At the HISS level, a stack of pseudomorphic Al0.25Ga0.75N on GaN(0001) (interface 1, the Ga face, (0001), of GaN against Al0.25Ga0.75N) (remark: the alloy is an ordered stand-in; the same calculation in HSE06 missed its lab check) shows a valence band offset (VBM of GaN less that of Al0.25Ga0.75N) of 0.24 eV.
At the DFT-r2SCAN level, a stack of pseudomorphic GaP on Si(001) (interface 1) (remark: the same calculation in HSE06 missed its lab check) shows a valence band offset (VBM of Si less that of GaP) of 0.70 eV.
At the rev-vdW-DF2 with spin-orbit coupling level, a MoS₂ monolayer on a polar CuGaP₂Se₆ monolayer (2×2 on 1×1 cells, the polar layer strained to fit, the polar layer's dipole towards MoS2, which lies on its side with the Cu) (remark: not checked against measurements) shows a valence band offset (MoS2's edge minus the polar layer's) of -0.455 eV, a valence band edge of MoS2 relative to the vacuum below the polar layer of -6.261 eV, a conduction band offset (MoS2's edge minus the polar layer's) of 0.324 eV and a conduction band edge of MoS2 relative to the vacuum below the polar layer of -4.579 eV.
At the TASK level, a stack of SiO2 on Si3N4 (interface 1) (remark: one small model of the interface; the same calculation in HSE06 missed its lab check) shows a valence band offset (VBM of amorphous Si3N4 less that of amorphous SiO2) of 2.35 eV and a conduction band offset (CBM of amorphous SiO2 less that of amorphous Si3N4) of 1.64 eV.